Calculated properties

With r2SCAN+rVV10, we obtain for tetragonal Cu7Ag3 in P4/mmm, #123 a formation energy from the elements of 0.05 eV/atom. With r2SCAN, we obtain for rhombohedral Li3YS3 in R-3, #148 a density of 2.53 g/cc, an energy relative to competing phases of 20 meV per atom and an atomisation energy per atom of 4.37 eV/atom. With r2SCAN, we obtain for orthorhombic Y2ReC2 in Pnma, #62 a mean atomic volume of 16.6 Å³ per atom. With r2SCAN, we obtain for tetragonal Zr4CuAs in I422, #97 a formation energy from the elements of -0.61 eV/atom. Calculations on the (101) monoclinic Mg2CdSe3 surface in Cc, #9 with r2SCAN yield a surface energy σ of 0.49 J/m². Calculations on ferroelectric LiNbO3 in R3c, #161 with r2SCANh yield a formation energy from the elements of -2.81 eV/atom. In experiments on LiNbO3 (R3c), the formation enthalpy is -1365.2 kJ/mol (hexagonal, 298 K). Calculations on orthorhombic Ca2GaSn in Amm2, #38 with r2SCAN yield a mean atomic volume of 28.3 Å³ per atom. Calculations on cubic Mg6MnO8 in Fm-3m, #225 (temperature: 300, mass of: Mn, mass: 24.3) with Boltzmann equation in r2SCAN+U, with Mn's mass set to 24.3 (remark: without scattering by spins) yield an average lattice thermal conductivity at 300 K (BTE, r2SCAN+U) with the atomic mass of one element changed of 17.31 W/mK, a lattice thermal conductivity along the most conductive direction at 300 K from the Boltzmann transport equation (r2SCAN+U, atomic mass of one element changed) of 17.31 W/mK, a lattice thermal conductivity along the least conductive direction at 300 K (BTE, r2SCAN+U, atomic mass of one element modified) of 17.31 W/mK, a κL,max/κL,min at 300 K with the mass of one element modified (r²SCAN+U, BTE) of 1.00, an average isotopically pure lattice thermal conductivity at 300 K (BTE, r2SCAN+U, atomic mass of one element modified) of 18.04 W/mK and a lattice thermal conductivity along the a axis at 300 K from the Boltzmann transport equation using r²SCAN+U, with the mass of one element altered of 17.31 W/mK. With r2SCAN, we obtain for rhombohedral Ca2AsI in R-3m, #166 a lattice thermal conductivity along the a axis at 300 K from the Boltzmann transport equation with r2SCAN of 2.57 W/mK, a b-axis κl at T = 300 K obtained by solving the BTE with the r²SCAN functional of 2.57 W/mK, a κph ∥ c (300 K, BTE, r2SCAN) of 1.30 W/mK, a phonon MFP at 50% of cumulative κL at 300 K from the Boltzmann transport equation with r2SCAN of 8.3 nm, a r2SCAN-BTE orientationally averaged lattice thermal conductivity at 300 K in the isotopically pure limit of 2.16 W/mK and a four-phonon contribution to the total scattering rate of heat-carrying phonons at 300 K (BTE, r2SCAN) of 15.7 %. Calculations on orthorhombic Cu2CdSiS4 in Pmn2_1, #31 with HSE06 yield a κL along a at 300 K (HSE06, BTE) of 4.50 W/mK, a bb component of the lattice thermal conductivity tensor at 300 K (BTE with HSE06 force constants) of 3.38 W/mK, a κL along c at 300 K (HSE06, phonon BTE) of 4.25 W/mK, a κ-weighted median phonon MFP (HSE06, BTE, 300 K) of 165.3 nm, a Tr(κL)/3 of the isotope-pure crystal at 300 K from the phonon Boltzmann equation with HSE06 of 4.07 W/mK and a relative weight of the four-phonon channel in the scattering of phonons that carry heat, from HSE06-based Boltzmann transport at 300 K of 14.8 %. With r2SCAN+rVV10, we obtain for Sb4SeS2 in R-3m a formation energy from the elements of -0.15 eV/atom. Calculations on tetragonal Ag4O3 in I4_1/amd, #141 with HSE06 yield a theoretical smallest direct gap of 1.40 eV. Calculations on trigonal Na4Hf5O12 in P-3m1, #164 with r2SCAN yield a formation energy from the elements of -3.17 eV/atom. Calculations on AgMg2AlTe4 in I-42m with r2SCAN+rVV10 yield a modulus of rigidity of 14 GPa and a modulus of elasticity in tension of 39 GPa. With PBEsol, with HSE06's band energies, we obtain for cubic PdSnS in P2_13, #198 a share of electron resistivity from LA and TA phonon scattering (nearest 5%) of 10 %, an electron momentum relaxation time of 38 fs, a best-axis electron mobility from a full-matrix-element calculation of 63 cm²/Vs, an abs(S) at ne = 10¹⁸ cm⁻³ (same model) of 570 uV/K, an electron density-of-states effective mass (HSE06) of 2.80 m₀ and an absolute value of the Seebeck coefficient S at p = 10¹⁸ cm⁻³ (p-type, same model) of 480 uV/K. With Boltzmann equation in r2SCAN, we obtain for rhombohedral La3ScO6 in R-3, #148 a r2SCAN BTE coherent share of κ_lat at 300 K of 7.84 %, a max/min LTC anisotropy at 300 K (DFT-r2SCAN + BTE) of 1.14, a lattice contribution to the thermal conductivity along the least conducting axis at 300 K, calculated by solving the BTE with the r²SCAN functional of 4.90 W/mK, a mean phonon Γ/ω at 300 K (r2SCAN BTE) of 2.72 % and a lattice thermal conductivity (κxx + κyy + κzz)/3 at 300 K in r2SCAN of 5.35 W/mK. With linear response in r2SCAN, we obtain for K2Pd4P3 in I-4m2 an electron-phonon coupling strength of 1.49. Calculations on chalcopyrite CuAlSe2 in I-42d, #122 with HSE06 yield a theoretical bandgap of 2.30 eV. In experiments on it, the band gap is 2.67 eV (chalcopyrite). With r2SCAN+rVV10, we obtain for LiLa(CN2)2 in P21/m a density of 3.72 g/cc, an energy relative to competing phases of -13 meV per atom and an atomisation energy per atom of 5.97 eV/atom. Calculations on orthorhombic CuNiGeO4 in Imma, #74 with r2SCAN+U yield a density of 6.00 g/cc and an energy relative to competing phases of 52 meV per atom. With r2SCAN, we obtain for the (001) monoclinic Cu4AuAl surface in C2/m, #12 a work function Φ of 4.46 eV. Calculations on the (151) orthorhombic Hf2CuGe4 surface in Cmcm, #63 with r2SCAN yield a surface energy σ of 1.48 J/m². Calculations on tetragonal NdAsO4 in I4_1/a, #88 with r2SCAN (remark: 4f moments left out) yield a magnetic moment per atom of 0.00 μ_B/atom. With r2SCAN, we obtain for tetragonal EuMoO4 in I4_1/a, #88 a formation energy from the elements of -2.77 eV/atom. With r2SCAN, we obtain for trigonal In7Sn2 in P-31m, #162 a mean atomic volume of 26.6 Å³ per atom. With r2SCAN, we obtain for the (111) orthorhombic Ca3Au2Bi2 surface in Cmmm, #65 a surface energy σ of 0.59 J/m². With HSE06, we obtain for trigonal YPtBr in P-3m1, #164 a theoretical smallest direct gap of 1.38 eV. With r2SCAN+rVV10, we obtain for chalcopyrite ZnSiAs2 in I-42d a lattice thermal conductivity along the a axis at 300 K from the Boltzmann transport equation with r2SCAN of 23.69 W/mK, a b-axis κl at T = 300 K obtained by solving the BTE with the r²SCAN functional of 23.69 W/mK, a κph ∥ c (300 K, BTE, r2SCAN) of 21.16 W/mK, a phonon MFP at 50% of cumulative κL at 300 K from the Boltzmann transport equation with r2SCAN of 267.6 nm, a r2SCAN-BTE orientationally averaged lattice thermal conductivity at 300 K in the isotopically pure limit of 23.79 W/mK and a four-phonon contribution to the total scattering rate of heat-carrying phonons at 300 K (BTE, r2SCAN) of 10.1 %. Experimentally, ZnSiAs2 (I-42d) has a thermal conductivity of 14 W/(m K) (298 K) and a thermal conductivity of 14 W/(m K) (300 K). With r2SCAN, we obtain for tetragonal MgTiIn2 in P4/mmm, #123 a density of 6.19 g/cc, an energy relative to competing phases of -7 meV per atom, an atomisation energy per atom of 3.01 eV/atom and a Fermi-level density of states of 0.22 per eV per atom. With HSE06, on the structure from r2SCAN, of the electrons alone, at long wavelengths, we obtain for K2WO4 in C2/m a HSE06 birefringence of 0.007 and a refractive index n (HSE06) of 1.574. Calculations on Mo3Zn2N in P4132 with Boltzmann equation in r2SCAN yield a r2SCAN BTE coherent share of κ_lat at 300 K of 11.17 % and a mean phonon Γ/ω at 300 K (r2SCAN BTE) of 1.08 %. With r2SCAN, we obtain for the (001) tetragonal K3Nb(O2)4 surface in I-42m, #121 a surface energy σ of 0.37 J/m².